Simulation summary

Within HSE06, Ti<sub>Si</sub> in beta-silicon nitride (space group P6<sub>3</sub>/m) (most favourable atomic arrangement for each defect charge) (remark: the supercell may bias an open shell's anisotropy; a charge isn't stable at this strain; not checked against measurements) is found to have a change in formation energy at -2% biaxial strain in the (001) plane (charge -2, Fermi level at the valence band top) of 400 meV. Within HSE06 + transition-state theory with a kT/h prefactor, a Si dangling bond (backed by two C and one N) near the interface of nitrided SiO2 on 4H-SiC(11-20) (0.6 Å into the 4H-SiC from interface 2, total charge -1, reaction: Si-H → H in one of that atom's back bonds) (remark: one path at one site in one model; the bonds that change differ from those named; this method missed its lab check) is found to have a log10 of the zero-point-corrected reverse rate per second (at 125 °C) of 9.9 and a log10 of the zero-point-corrected reverse rate per second (at 400 °C) of 11.4. CH<sub>3</sub>N* → CH<sub>2</sub>N* + H* on the N-terminated ε-TaN(10-11) surface was studied in RPBE//rev-vdW-DF2, where its activation barrier from the adsorbed reactant equals 0.93 eV. Within rev-vdW-DF2//r2SCAN+rVV10, the reaction [C2H3O2]* + MoO2Cl2 → Cl* + [C2H3O2]MoO2Cl* at a full inhibitor layer of acetic acid (bound by AcOH → C2H3O2* + ½ H2; 7.6 per nm²) on clean Ru(0001) (A = 1.57 nm² per cell) (remark: not checked against measurements; a lower path may exist; an unconfirmed saddle) is found to have a transition-state energy (relative to the separated reactants) of 1.12 eV. TiO<sub>2</sub> in the rutile structure with Ga on 2 of the Ti sites and 1 O site left vacant in 8 formula units ((110) film, +2% biaxial misfit strain, most stable of the configurations tested, P1 phase, ideal rutile frame with a ≤ b) was studied in LDA (remark: the same calculation in r2SCAN+rVV10 missed its lab check; for one orientation of the dopants; the cell is polar, so this may be a frozen ferroelectric's response; r2SCAN+rVV10 missed a lab check of how strain shifts anatase's soft mode; undoped rutile TiO2 comes out much too soft), where its soft-mode frequency along a equals 197 cm-1, its soft-mode frequency along b equals 87 cm-1, its soft-mode frequency along c equals 87 cm-1, its soft-mode share of the ionic permittivity along a equals 0.17, its soft-mode share of the ionic permittivity along b equals 0.10 and its soft-mode share of the ionic permittivity along c equals 0.21. H at an interstitial site in amorphous InGaZnO<sub>4</sub> formed by cooling at 270 K/ps (simulation cell of 168 atoms, sample ID 3) was studied in r2SCAN (remark: a learned potential made the glass; not checked against measurements), where its mean energy over all O sites, relative to the most stable form found (charge +1) equals 1.15 eV and its standard deviation of the energy over all O sites (charge +1) equals 0.45 eV. Within r2SCAN, Mg in fcc Rh at the Σ = 11 symmetric tilt boundary, GB plane (113), rotation axis [1-10] (0.84 nm² per solute atom) (remark: only its sign was checked against measurements) is found to have a Rice-Wang change in the work of separation per solute atom (negative if embrittling) (solute at its most stable site on either fracture surface) of -0.69 eV and a change in the work of separation per area (solute at its most stable site on either fracture surface) of -0.13 J/m². Within B2GP-PLYP-D3(BJ)//ωB97X-D3(BJ), the gas-phase dissociation 1-C4H8 → CH3CHCHCH2 + H (parent molecule: 1-butene) (remark: not checked against measurements) is found to have a bond dissociation energy at 0 K of 3.48 eV.